Computed values

PBEsol ΔSCF on HSE06 geometries gives an O atom (bonded to 4 Al at 1.86 to 2.18 Å; 4.3 Å from the defect's centre; 3.1 Å into the amorphous Al2O3 from the interface at the Si face (0001) of 4H-SiC) at an O vacancy (charge 0; 5.3 Å into the amorphous Al2O3 from the interface at the C face (000-1) of 4H-SiC) in a stack of Al2O3 on (0001)-oriented SiC (4H polytype) (remark: atoms' shifts narrowly missed their lab check; one small model of the interface) a ΔEB(O 1s) referenced to the average line position inside the a-Al2O3 layer without the defect of -0.34 eV, a ΔE_init(O 1s) relative to the mean binding energy inside defect-free a-Al2O3 of 0.05 eV and a final-state contribution to the O 1s core-level shift relative to the mean line inside defect-free amorphous Al2O3 of -0.39 eV.
PBEsol ΔSCF on HSE06+D3(BJ) geometries gives an O atom (bonded to 3 Hf at 1.97 to 2.20 Å; 5.0 Å from the defect's centre; 3.3 Å into the amorphous HfO2 from the interface) at a Se vacancy with added 2 F (charge -2; 1.2 Å into the monolayer WSe2 from the interface) in a stack of a-HfO2 on monolayer WSe2 (remark: atoms' shifts narrowly missed their lab check; one small model of the interface) a ΔEB(O 1s) referenced to the average line position inside the a-HfO2 layer without the defect of -0.21 eV, a ΔE_init(O 1s) relative to the mean binding energy inside defect-free a-HfO2 of -0.29 eV and a final-state contribution to the O 1s core-level shift relative to the mean line inside defect-free amorphous HfO2 of 0.08 eV.
r2SCAN ΔSCF on HSE06 geometries predicts that an O atom (bonded to 2 Si at 1.61 to 1.64 Å with an angle of 145°; 3.5 Å from the defect's centre; 1.0 Å into the amorphous SiO2 from the Si0.75Ge0.25/SiO2 interface at the channel's upper face) at an O vacancy with added H and OH (charge 0; 0.2 Å into the amorphous SiO2 from the Si0.75Ge0.25/SiO2 interface at the channel's upper face) in a stack of HfO2/SiO2 on Si0.75Ge0.25(001) strained to Si (remark: atoms' shifts narrowly missed their lab check; one small model of the interface; the alloy is an ordered stand-in) has an O 1s binding energy shift with respect to the average peak position within the amorphous SiO2 on top of the channel without the defect of -0.38 eV.
HSE06 ΔSCF gives an O atom (bonded to 1 H at 0.97 Å, 1 Ga at 1.86 Å and 1 In at 2.35 Å; bonded to the added H; 6.3 Å into the amorphous InGaZnO4 from the interface) at C on O's site with added H (charge +5; 5.2 Å into the amorphous InGaZnO4 from the interface) in a stack of amorphous SiO2 on amorphous InGaZnO4 (remark: atoms' shifts narrowly missed their lab check; one small model of the interface; includes a wider rearrangement of the stack; an unsure alignment; atoms move off their sites) a ΔEB(O 1s) referenced to the average line position inside the a-InGaZnO4 layer without the defect of 1.63 eV.
r2SCAN ΔSCF on HSE06 geometries predicts that an O atom (bonded to 2 Zr at 1.92 to 1.93 Å with an angle of 151°; 2.9 Å from the defect's centre; 2.9 Å into the amorphous ZrO2 from the interface) at an O vacancy (charge 0; 5.7 Å into the amorphous ZrO2 from the interface) in a stack of non-crystalline ZrO2 layer over a non-crystalline Al2O3 underlayer (remark: atoms' shifts narrowly missed their lab check; one small model of the interface; includes a wider rearrangement of the stack) has a ΔEB(O 1s) relative to the same atom in the defect-free system of 0.10 eV.
PBEsol ΔSCF on HSE06 geometries predicts that an O atom (bonded to 1 Si at 1.60 Å and 1 Hf at 2.06 Å with an angle of 103°; 2.6 Å from the defect's centre; 0.9 Å into the amorphous SiO2 from the interface) at interstitial H (charge -1; 1.1 Å into the orthorhombic HfO2 from the interface) in a stack of orthorhombic HfO2(100) on amorphous SiO2 (remark: atoms' shifts narrowly missed their lab check; one small model of the interface) has a ΔEB(O 1s) relative to the same atom in the defect-free system of -0.23 eV, an O 1s chemical shift due to initial-state effects, relative to the same atom in the defect-free system of -0.17 eV and a final-state (screening) contribution to the O 1s binding energy shift relative to the same atom in the defect-free structure of -0.06 eV.
PBEsol ΔSCF on r2SCAN geometries predicts that the (Vac_O–H_i) defect complex in zircon-type ZrSiO4 (charge -1, atom: O with 1 Si at 1.62 Å and 2 Zr at 2.25 to 2.34 Å, 4.1 Å from the defect) (remark: such values missed their lab check) has an O 1s binding energy shift with respect to the pristine bulk of -0.70 eV.
HSE06 ΔSCF on r2SCAN geometries predicts that the (Sr_Hf–Ti_Hf) defect complex in monoclinic HfO2 (P2_1/c) (charge -2, atom: O with 1 Ti at 1.77 Å, 1 Hf at 2.12 Å and 1 Sr at 2.36 Å, 1.8 Å from the defect) (remark: such values missed their lab check) has an oxygen 1s core-electron binding energy minus its value at the same site in the defect-free lattice of -0.50 eV and an O 1s core-level shift with respect to the site-averaged pristine bulk value of -0.76 eV.
r2SCAN ΔSCF gives an O atom (of a hydroxyl; neighbours In at 2.13 Å (which has 5 O), In at 2.16 Å (5 O); H at 0.983 Å; 0.98 Å from the defect) at interstitial H (charge -1; as a hydroxyl; nearest metals In at 2.4 Å, In at 2.7 Å, In at 2.7 Å, In at 3.0 Å and Ga at 3.2 Å) in amorphous In-Ga-Zn oxide (In:Ga:Zn = 3:1:1) (remark: a learned potential made the glass; the structure isn't a minimum in HSE06; it may ionize in a larger cell; metals trap two of the electrons, and in HSE06 such forms are almost never as stable as charge +1; without the cell's charged background, about 0.2 eV higher per unit of positive charge) a XPS chemical shift ΔEb of the O 1s level relative to its mean in the defect-free film of 1.27 eV.
r2SCAN ΔSCF gives an O atom (neighbours Ga at 1.87 Å (which has 4 O), Ga at 1.89 Å (4 O), Zn at 2.08 Å (4 O), Zn at 2.10 Å (4 O)) in amorphous oxide of Ga and Zn in the atomic ratio 1:2 (defect-free, quenched sample 7) (remark: not checked against measurements; a learned potential made the glass) a XPS chemical shift ΔEb of the O 1s level relative to its mean in the defect-free film of 0.90 eV.
r2SCAN ΔSCF on r2SCAN+rVV10 geometries predicts that an O atom (in C5HF6O2; bonded to C, and to In of the surface; one of 2 alike) of reacted hexafluoroacetylacetone (enol) (split into C5HF6O2 (on In) and H (on O)) on fluorinated bixbyite In2O3(111) surface (3.4 bridging F/nm²) (coverage 0.56 per nm²) (remark: not checked against measurements; other products may be lower) has a core-level O 1s binding-energy shift relative to O bonded to C in gaseous Hhfac of -1.20 eV, an initial-state part of the O 1s shift (relative to O bonded to C in gaseous Hhfac) of 0.17 eV and a screening (final-state) part of the O 1s binding-energy shift vs. O bonded to C in gas-phase hexafluoroacetylacetone of -1.37 eV.
PBEsol ΔSCF on HSE06 geometries predicts that an O atom (bonded to 2 Si at 1.61 to 1.65 Å with an angle of 148°; 2.2 Å from the defect's centre; 1.1 Å into the amorphous SiO2 from the Si/SiO2 interface at the channel's upper face) at an O vacancy (charge 0; 0.1 Å into the amorphous SiO2 from the Si/SiO2 interface at the channel's upper face) in a stack of ZrO2/SiO2/Si(001) (remark: atoms' shifts narrowly missed their lab check; one small model of the interface) has a ΔEB(O 1s) relative to the same atom in the defect-free system of -0.08 eV, an O 1s chemical shift due to initial-state effects, relative to the same atom in the defect-free system of 0.12 eV and a final-state (screening) contribution to the O 1s binding energy shift relative to the same atom in the defect-free structure of -0.20 eV.